Calculations on V2AuCu (space group P4mm) with WC yield an average DOS within approximately ±0.2 eV of the Fermi level of 1.244 states/eV per atom and an average v_F of 2.281 10⁵ m/s.